Calculated properties

| compound | symmetry | case | theory | remark | result |
|---|---|---|---|---|---|
| gaseous [WBr5]2 | - | - | PBE0-D3(BJ) | a ground state's spin is unsure | shortest W-Br distance, centre to ligand 2.415 Å; d$_{max}$(W-Br), center to ligand 2.664 Å; central W atomic charge from intrinsic atomic orbitals 1.01 e; central-atom W charge from Bader charge analysis 2.00 e; d(M···M), M = central atom 3.995 Å |
| O_i near the a-HfO$_{2}$/a-In$_{3}$GaZn$_{2}$O$_{8}$ interface | - | 2.8 Å into the amorphous HfO2 from interface 1, bonded to 3 Hf + 1 O at charge +2, bonded to 3 Hf at charge -2 | HSE06 | one site in one model; a metastable level; the glass itself may hold the carrier; includes a wider rearrangement of the stack; the defect moves or rebonds away from this site; this method missed its lab check | offset ΔQ of the potential energy minima in the configuration coordinate diagram, -1/-2 5.7 amu^½ Å |
| aqueous cleavage of the Hf-N bond of Hf(NH2)3-NHHf(NH2)3 (a cluster model of a nitrogen-rich nitride of Hf) by F⁻ | - | 3 further explicit waters, etchant at 1 mol/L, an alternative to the lowest path found, a path on which the metal first binds the new group | LC-ωPBE-D3(BJ)/SMD//B3LYP-D4 | this method missed its lab check; the metal has fewer neighbors than in many solids, so may react far more easily than its film; the metal may hold too few waters; ωB97M-V's barriers on metals are below measured ones; forms with a further bridge, which can be much lower, were left out | Gibbs energy of activation at 25 °C taken as the largest increase from the reactants or any preceding minimum 31.9 kJ/mol |
| the reaction CH3NC* → CH2NC* + H* on Rh(111) | - | - | rev-vdW-DF2 | - | breaking C-H bond distance at the TS 1.55 Å; absolute value of the transition-state imaginary frequency, frozen slab 906 cm^-1; total net Bader charge of the adsorbed species in the TS geometry -0.39 e; ZPE correction to E$_{a}$,fwd -0.14 eV |
| gaseous CoCl2(OMe2)⁺ | - | quintet, cation of: dichloro(dimethyl ether)cobalt | B2GP-PLYP-D3(BJ)//ωB97X-D3(BJ) | the triplet is spin-contaminated, so the true gap may differ much | E$_{el}$(S = 1) − E$_{el}$(S = 2) 0.61 eV |
| polar o-phase (Pca21) ZrO$_{2}$ (101) film with 8 layers of metal ions and vacuum on both sides | - | polar axis c, with 1 × (F⁻ added on the positive face and H⁺ added on the negative face) per 37 Å² cell | r²SCAN+rVV10 | not checked against measurements | average M–F_2c bond length on the positive polar face 2.25 Å; mean Bader charge of 2-coordinate fluorine at the positively polarised face -0.78 e; average M–O_2c bond length on the positive polar face 2.03 Å; mean Bader charge of 2-coordinate oxygen at the positively polarised face -1.27 e; average M–O_3c bond length on the positive polar face 2.17 Å; mean Bader charge of 3-coordinate oxygen at the positively polarised face -1.32 e |
| H substituting for O at the 180° domain wall on (010) in ferroelectric orthorhombic (Pca2_1) HfO$_{2}$ | - | with the tetragonal pattern kept and the polar layers in register, charge +1, defect at (0.25, 0.75, 0.25) of the non-polar parent's cell, 3-fold O site, one defect per 53 Å² of wall, wall moving with oxygen staying in its cation tetrahedron | r²SCAN on r²SCAN+rVV10 geometries | not checked against measurements | energy barrier for moving the defect-free domain wall over the same wall area 0.282 eV |
| acetone adsorbed on amorphous Al2O3 with 7.2 OH per nm² | - | coverage 0.90 per nm², intact | rev-vdW-DF2//r²SCAN+rVV10 | not checked against measurements; one small patch, and a learned potential made the glass; the surface is metastable, as it has a lower form | binding energy to the surface (negative if bound) -1.05 eV |
| CH$_{2}$OH* dissociation to CH$_{2}$* + OH* on Si-terminated TiSi$_{2}$ (C54) (111) | - | - | harmonic transition-state theory on optB88-vdW//rev-vdW-DF2 | the same calculation in rev-vdW-DF2 missed its lab check on barriers | log10 k$_{fwd}$ (s⁻¹) at 200 °C 6.0; log10 k$_{fwd}$ (s⁻¹) at 300 °C 7.3; log10 k$_{fwd}$ (s⁻¹) at 400 °C 8.2; log10 of the site-normalized backward rate constant in s⁻¹ at unit coverages, 300 °C -2.4 |
| gaseous HfCp(OH)3 | - | name: (cyclopentadienyl)trihydroxohafnium | ωB97M-V//ωB97X-D3(BJ) | - | energy change of the cation on relaxation from the neutral geometry -0.77 eV |
| c-Ge (Fd-3m) containing 1.4×10²¹ C atoms per cm³ on lattice sites (3.12 at.%) | - | periodic array of neutral dopants, at the undoped r2SCAN lattice, no spin-orbit coupling, conduction band edge taken at L | TASK on r²SCAN geometries | not checked against measurements | v$_{doped}$/v$_{undoped}$ (conduction band velocity, supercell folding corrected, at the filling level for one electron per dopant) 0.93; conduction-band unfolding weight at the nominal Fermi energy for one electron per impurity 71 %; C character of the CB (at E$_{F}$ for 1 e⁻ per dopant) 6.3 %; percentage contribution of the replaced atom to the undoped conduction band, at the level it would fill to if each dopant gave one electron 3.1 % |
| a free-standing (011) film of 8 cation layers cut from polar orthorhombic (Pca21) Hf0.5Zr0.5O2 | - | polar axis c, Hf and Zr in alternate planes, 1×2 cell, with 3 × (F⁻ added on the positive face and O replaced by F on the negative face) per 75 Å² cell | one-shot HSE06 on r²SCAN+rVV10 orbitals and geometries | not checked against measurements; the k-mesh can miss a band edge | IE (positive polar face) 7.60 eV; IP (P⁻ surface) 7.61 eV; E$_{vac}$ − E$_{CBM}$ at the positive polar face 2.42 eV; χ (P⁻ surface) 2.43 eV; theoretical VBM–CBM gap (counting any surface states) 5.18 eV |
| diamond cubic Si | Fd-3m | Al on Si's site next to B on Si's site, charge -1, spin 1/2, about C3v symmetry, nucleus: Si with 4 Si at 2.36 to 2.37 Å, 6.44 Å from the atom with the most spin, mean of 3 alike | r²SCAN on HSE06 geometries | probably depends on the cell's size | Voronoi spin population of the atom 0.011 electrons |
| amorphous mixed oxide of indium, gallium and zinc in the atomic proportions 3:1:2 | - | Zn atom (bonded to 5 O; 3.64 Å from the defect) at an O vacancy holding one H (charge +1; as H on metal; the missing O was bonded to 4 In; nearest metals In at 2.1 Å, In at 2.3 Å, In at 2.3 Å, In at 2.5 Å and Ga at 3.5 Å) | r2SCAN | not checked against measurements; a learned potential made the glass; without the cell's charged background, about 0.2 eV higher per unit of positive charge; with the core hole its sign may differ | initial-state Zn 1s binding energy relative to the average for zinc in the defect-free film -0.14 eV; initial-state chemical shift of the Zn 1s XPS binding energy from the same atom's defect-free value 0.02 eV |
| perovskite SrTiO3 with 1 Na for Sr and 1 F for O in 8 formula units | - | lowest arrangement found, stress-free, space group Cm, pseudocubic axes a ≤ b ≤ c | PBEsol on r²SCAN+rVV10 geometries | not checked against measurements | average Born effective charge of F along the a axis -1.14 e; mean Born effective charge Z*$_{bb}$ of F -1.14 e; average Born effective charge of F along the c axis -2.73 e |
| Al/Mo co-substituted rutile TiO$_{2}$ (2 Al and 1 Mo per 8 f.u., each replacing one Ti) | - | lowest arrangement found, stress-free, space group Imm2, the ideal rutile cell's axes a ≤ b | PBEsol | the same calculation in PBEsol on the r2SCAN+rVV10 structure missed its lab check | ion-clamped dielectric constant in the a direction 6.02; high-frequency dielectric constant along b 6.02; optical permittivity ε$_{∞}$ along c 6.87 |
| amorphous InGaZnO4 of low density (5.24 g/cm³) | - | O atom (neighbours Ga at 1.85 Å (which has 4 O), Ga at 1.85 Å (3 O), In at 2.25 Å (6 O), In at 2.47 Å (6 O); 2.79 Å from the defect) at an O vacancy holding two H (charge 0; as two H on metals; the missing O was bonded to 2 Ga and 1 Zn; nearest metals Ga at 1.9 Å, Zn at 2.1 Å, Ga at 2.2 Å, In at 3.4 Å and Ga at 3.7 Å) | r²SCAN ΔSCF | not checked against measurements; a learned potential made the glass | O 1s core-level shift (CLS) from the mean O binding energy in the pristine film 0.09 eV |
| F-covered Al(110) at a coverage of 1.1 F atoms/nm², starting from the clean surface | - | removal of one surface atom as AlF(g), 0.90 nm² cell | rev-vdW-DF2//r²SCAN+rVV10 | not checked against measurements; an upper bound | removal energy at the easiest site found, with any ligands taken from the surface 1.82 eV |
| the reaction Al(CH3CH(CH2)CH3)3* + Ti(N(CH3)2)2Cl2* → Al(CH3CH(CH2)CH3)3Cl* + Ti(N(CH3)2)2Cl* on Al-terminated γ-TiAl(110) | - | - | rev-vdW-DF2 | - | breaking Ti-Cl bond distance at the TS 3.53 Å; Al–Cl distance in the transition state, forming bond 2.49 Å; absolute value of the transition-state imaginary frequency, frozen slab 33 cm^-1; total net Bader charge of the adsorbed species in the TS geometry -2.01 e; ZPE correction to E$_{a}$,fwd -0.06 eV |
| aqueous cleavage of the Si-N bond of Si(SiH3)(NH2)2-NHSiH3 (a cluster model of silicon-rich nitride) by HF2⁻ | - | 3 further explicit waters, etchant at 1 mol/L, associative path | B3LYP-D4/C-PCM | this method missed its lab check; probably overstates the barrier, as another protonated group would leave first; ωB97M-V's Si-N barriers are far below those from measured etch rates | Gibbs free energy rise ΔG (25 °C, between the two barrier-defining points of ωB97M-V) 84.2 kJ/mol |
| beta-N$_{4}$Si$_{3}$ | - | Fe interstitial, net spin 3 μB at charge +1 and 2 μB at charge 0 | r²SCAN + one-dimensional multiphonon theory with HSE06 coupling | other routes probably dominate; such values missed their lab check badly, and real capture can be far faster | direct NMP electron capture cross section, 300 K, charge state +1 3.4e-20 cm² |
| hydroxylated (0001) surface of hexagonal La$_{2}$O$_{3}$ with 10.0 OH groups per nm² | - | C atom (in C4H12HfN2; bonded to 3 H and N; one of 4 alike) of the adsorbed product of the step O-H* + O-Hf(NMe2)3* → (O)2Hf(NMe2)2* + HNMe2 (earlier: Hf(NMe2)4 binds at O-H and loses NMe2 as HNMe2), coverage 0.83 per nm² | HSE06 ΔSCF on r²SCAN+rVV10 geometries | its lab check passed, but had no case like this; one of several forms of this termination; the surface is metastable, as it has a lower form; the product may have lower forms; a little less sure, as it converged slowly | C 1s XPS binding energy referred to the vacuum level of the surface before adsorption and calibrated to a single measured peak 289.38 eV |
| monolayer MoS2, with one top S in 16 missing | - | etch step NF3(g) → F (on 2 Mo) + NF2 (near the surface, with no covalent bond to it) (NF3 breaking its N-F bond), 1.40 nm² cell | r²SCAN+rVV10 | not checked against measurements; the path was followed in a higher electronic state | energy barrier from the adsorbed reactants to the transition state 0.27 eV; saddle-point energy relative to the separated-reactant asymptote 0.04 eV; reverse barrier height 2.15 eV; ΔE‡_overall (maximum of E$_{j}$ − E$_{i}$ with state j after state i) 0.27 eV |
| Cu(111) (clean surface) | - | reaction Hf(NMe2)4 → C8H23HfN4* + H* (by C-H scission; Hf(NMe2)4 = tetrakis(dimethylamido)hafnium) at a full inhibitor layer of benzenethiol (bound by PhSH → C6H5S* + ½ H2; 5.4 per nm²), less one molecule per cell,, 1.48 nm² cell | r²SCAN+rVV10 | not checked against measurements; a product has no bond to the surface, and might desorb; a surface atom is drawn up, over an unknown barrier; the inhibitors move aside, over an unknown barrier | ΔE, separated reactants → adsorbed products 1.76 eV |
| elementary step SiCl$_{2}$N(CH$_{3}$)$_{2}$* → SiClN(CH$_{3}$)$_{2}$* + Cl* on the Si-terminated (011) surface of IrSi (axes b < a < c) | - | - | harmonic transition-state theory on r²SCAN+rVV10//rev-vdW-DF2 | the same calculation in rev-vdW-DF2 missed its lab check on barriers | log10 k$_{fwd}$ (s⁻¹) at 200 °C 9.5; log10 k$_{fwd}$ (s⁻¹) at 300 °C 10.1; log10 k$_{fwd}$ (s⁻¹) at 400 °C 10.5; log10 of the site-normalized backward rate constant in s⁻¹ at unit coverages, 300 °C 4.9 |
| α-quartz O$_{2}$Si | P3$_{2}$21 | substitutional Ge impurity at the Si site neighboring a missing O atom, charge +2, atom: Ge with 3 O at 1.67 to 1.69 Å, part of the defect | PBEsol ΔSCF on r²SCAN geometries | such values missed their lab check; an unsure alignment; less sure, as charge may have moved towards the hole | Ge 2p core-level shift with respect to Ge_Si in the 0 charge state 2.79 eV |
| organosilicate glass (SiCOH) with one methyl group to each Si (modelled as Si22C22O33H66) | - | one Xe atom, at one cell's lowest site, centred 2.01 Å from the nearest atom of the undisturbed glass, closest contact Xe to H 2.94 Å, at rest | r²SCAN+rVV10 | the glass is a bond-switching model | Bader atomic charge Q(Xe) 0.03 e; max. atomic displ. (host atoms) 1.24 Å; energy cost of deforming the glass 0.17 eV |
| 5-layer WSe$_{2}$ slab with the stacking sequence AbA-BaB-AbA-BaB-AbA | - | sites lettered from the bottom, anions in capitals | r²SCAN+rVV10 | not checked against measurements | E$_{b}$ per interface 22.53 meV Å⁻²; electrostatic potential of the top vacuum region relative to the bottom one 0.0 mV; perpendicular 2D polarization P$_{⊥}$ (positive from bottom to top) 0.000 pC/m |
| gas-phase reaction Al(N(CH3)2)2Br → AlH(N(CH3)2)Br + CH3NCH2 | - | - | PBE0-D3(BJ) | - | TS imaginary mode frequency (absolute value) 547 cm^-1; breaking C-H bond distance at the TS 1.811 Å; breaking Al-N bond distance at the TS 1.95 Å; Al–H distance in the transition state, forming bond 1.693 Å |
| reaction SnH$_{3}$(SiH$_{3}$)(g) → SnH$_{2}$(SiH$_{3}$)(g) + H(g) | - | - | PBE0-D3(BJ)//ωB97X-D3(BJ) | not checked against measurements | bond cleavage energy at 0 K 3.02 eV |
| aqueous conversion of [Pb(NH3)(OH)(H2O)2]⁺ (distorted seesaw, singlet) to [Pb(NH3)(OH)]⁺ (bent, singlet) | - | balanced by liquid water | ωB97M-V/SMD//B3LYP-D4 with no outer waters | not checked against measurements | ΔG° at 25 °C 8.6 kJ/mol |
| conversion of adsorbed CH$_{2}$ and adsorbed oxygen into adsorbed CH and adsorbed OH on Ir(111) | - | - | harmonic transition-state theory on optB88-vdW//rev-vdW-DF2 | the same calculation in rev-vdW-DF2 missed its lab check on barriers | common logarithm of the rate constant of the forward reaction in s⁻¹ per site, at 200 °C and unit coverages 0.2; common logarithm of the rate constant of the forward reaction in s⁻¹ per site, at 300 °C and unit coverages 2.5; common logarithm of the rate constant of the forward reaction in s⁻¹ per site, at 400 °C and unit coverages 4.1; log10 of the site-normalized backward rate constant in s⁻¹ at unit coverages, 300 °C -1.1 |